[r2SCAN+rVV10] trigonal VNb₂Te₂Se₄ (P3m1): ΔH_f = -0.8 eV/atom